Computed values

SnHfSi₂O₈ [C2/m]; DFT-r2SCAN; bulk modulus 265 GPa